DFT results

According to PBE, Ta2CN (Imm2, #44) (remark: doubtful: it includes the strain energy of another functional's geometry) has an excess enthalpy over a mechanical mixture of P-6m2 TaC and P-6m2 TaN of -40.04 meV atom⁻¹.